DFT (PBEsol) run on tetragonal B2NAs [P-4m2, #115], 5 GPa (remark: without LO-TO splitting) finished: maximum zone-center phonon frequency (no LO-TO splitting) = 851 cm-1